| crystal | space group | system | functional | remark | result | observed |
|---|---|---|---|---|---|---|
| scandium cobalt zinc germanide ScCo$_2$ZnGe$_2$ | P$\bar{3}$m1 | - | LDA | - | density of states within about 0.4 eV of the Fermi energy 0.678 states/eV per atom | - |
| intermetallic Pt$_2$NiZn(1 0 0) slab | I4/mmm | film 5.8 angstroms in thickness | TM | doubtful | work function φ 5.10 eV | - |
| magnesium cadmium mercury telluride Mg$_2$Cd$_5$HgTe$_8$ | Cm | Sb on the Te site (site 4 of 6), 6.25% Sb doping | optB88-vdW | doubtful: the moment doesn't fit the electron count, so bands are partly filled on this k-mesh | total spin moment per cell 0.553 μB; largest atomic spin magnetic moment 0.207 μB | - |
| Ga$_2$Al$_2$NP$_3$(0 1 0) slab | Cm | film 7.3 angstroms in thickness | PBEsol | - | calculated minimum vertical band gap 1.625 eV | - |
| intermetallic ScNiGa$_2$ | Cmcm | - | r2SCAN+rVV10 | - | density of states within about 0.4 eV of the Fermi energy 0.382 states/eV per atom | - |
| Bi2Sb4Se4Te5 | Cm | - | r2SCAN+D3(BJ) | - | formation enthalpy -0.23 eV per atom | - |
| magnesium titanium tantalum nitride Mg$_3$TiTa$_3$N$_8$ | R$\bar{3}$m | neutral Mg self-interstitial, cell size N$_{atoms}$ = 30 | rev-vdW-DF2 | - | density of states within about 0.4 eV of the Fermi energy 0.255 states/eV per atom | - |
| Ga2Se2Te | I41md | Pt substituting for Ga, 1 in 16 | r2SCAN | - | calculated ε(lowest unoccupied) − ε(highest occupied) 0.626 eV | - |
| LaBrI$_2$(0 0 1) slab | P2$_1$/m | film 15.0 angstroms in thickness | WC | - | conduction band minimum below the vacuum level 3.88 eV | - |
| GeS$_2$ (germanium(IV) sulfide) | Fdd2 | (1 0 0) slab, film 6.4 angstroms in thickness | HSE06 | - | calculated minimum vertical band gap 2.346 eV | - |
| rubidium iridium oxide Rb$_4$IrO$_4$ | C2/m | neutral Rb monovacancy (6-fold site), cell size N$_{atoms}$ = 36 | r2SCAN | - | total spin moment per cell 11 μB; largest atomic spin magnetic moment 1.319 μB | - |
| manganese iridium nitride Mn$_2$IrN | P$\bar{6}$m2 | (11$\bar{2}$0) slab, film 4.0 angstroms in thickness | HSE06 | - | magnetic moment 2.14 Bohr magnetons per atom | - |
| BeP$_2$ (beryllium diphosphide) | C2/c | B on the Be site (site 2 of 2), substitution level 1/8 | PBEsol | - | calculated largest E$_g$ near the Fermi energy 0.478 eV; calculated ε(lowest unoccupied) − ε(highest occupied) 0.000 eV | - |
| CsBC$_4$N$_4$ | I4$_1$/a | neutral N antisite on the B site, 40-atom simulation cell, with respect to the elemental phases | r2SCAN+D4 | - | formation energy E$_f$ 2.86 eV | - |
| Rb3CoH6 | Fm-3m | (110) surface, 8.9 Å film | r2SCAN | - | conduction band minimum below the vacuum level 1.46 eV | - |
| intermetallic Y$_4$AuCu$_2$Zn | R$\bar{3}$m | Cd on the Au site, substitution level 1/4 | HSE06 | doubtful: it includes the strain energy of another functional's geometry | substitutional energy 1.22 eV | - |
| Rh4PtAl5 | P4/mmm | neutral Rh vacancy (site 1 of 2), 40-atom cell, from the pure elements | MACE-MPA-0 (machine-learned potential) | - | formation energy E$_f$ 2.03 eV | - |
| mercury zinc sulfide Hg$_2$ZnS$_3$ | Cmc2$_1$ | - | HSE06 | - | V/N 23.7 Å^3/atom | - |
| Sn$_3$Ge$_2$Si$_7$ | P3m1 | Ga on the Sn site (site 3 of 3), substitution level 1/9 | SevenNet-l3i5 (machine-learned potential) | - | substitutional energy -0.36 eV | - |
| intermetallic V$_2$W | - | thin film exposing the (10$\bar{1}$0) face, t$_{film}$ ≈ 11 Å, surface ∥ parent {211}_cubic, outermost V → Cr | HSE06 | - | work function φ 4.34 eV | - |
| intermetallic TaV$_3$CrRh | Pm | - | r2SCAN | - | density ρ 9.809 g/cc; average nearest-neighbor distance 2.583 Å; mean nearest-neighbour (NN) distance of vanadium for a coordination number of 8 2.615 Å; mean nearest-neighbour (NN) distance of tantalum for a coordination number of 8 2.637 Å | - |
| yttrium cobalt germanide YCo$_2$Ge$_2$ | P4/nmm | - | MACE-MPA-0 (machine-learned potential) | without LO-TO splitting | highest-frequency Γ mode without LO–TO splitting 262 cm⁻¹ | - |
| ZrS$_2$Br$_2$ | P$\bar{1}$ | two-dimensional crystal, 4L | HISS | doubtful: the cell may not be fully relaxed | calculated minimum vertical band gap 2.739 eV; hole effective mass (harmonic mean over directions) 2.401 m_0 | - |
| niobium chromium silicide NbCrSi | P$\bar{6}$2m | - | r2SCAN | - | V/N 13.9 Å^3/atom | - |
| Cs$_2$MnF$_2$Cl$_4$(1 0 0) slab | I4/mmm | film 13.8 angstroms in thickness | r2SCAN+rVV10 | doubtful: it includes the strain energy of another functional's geometry | surface energy per unit area 0.17 J m⁻² | - |
| Fe3Pt4Ni2 | C2/m | (100) surface, 11.8 Å film | AM05 | - | density of states within about 0.2 eV of the Fermi energy 1.060 states/eV per atom; spin polarization near the Fermi level -51.35 %; largest atomic spin magnetic moment 3.155 μB | - |
| corundum-type In2O3 | R-3c | - | PBEsol+D3 | - | calculated largest E$_g$ near the Fermi energy 1.113 eV; calculated ε(lowest unoccupied) − ε(highest occupied) 1.113 eV | optical gap = 3.7 eV (corundum (α)) |
| magnesium scandium niobium nitride MgScNb$_2$N$_4$ | P2/m | C on the N site (next to 2 Mg, 3 Nb and 1 Sc), substitution level 1/16 | MACE-MPA-0 (machine-learned potential) | doubtful: the cells may differ in a second way, such as a distortion that only some of them made, so their differences needn't come from the stated change | substitutional energy 1.69 eV | - |
| Ti3NiGe2Si2 | Pm | Ag substituting for Ni, 1 in 4 | PBEsol | - | substitutional energy 1.37 eV | - |
| cesium potassium oxide CsKO | C2/m | (0 0 1) slab, film 20.3 angstroms in thickness | GAM | - | IP 2.01 eV | - |
| intermetallic Ta$_7$Mo | P4/mmm | Hf on the Mo site, substitution level 1/4 | PBEsol | - | substitutional energy 0.56 eV | - |
| PdSiS$_3$ | C2/m | Fe on the Pd site, substitution level 1/6 | v2-sregTM | - | total spin moment per cell 2.004 μB; largest atomic spin magnetic moment 1.939 μB | - |